DFT results

crystal & space group & functional & maximum atom-resolved spin moment [μ_B] \\
\hline
MgV$_2$I$_6$ & C2/m & r2SCAN meta-GGA & 2.804 \\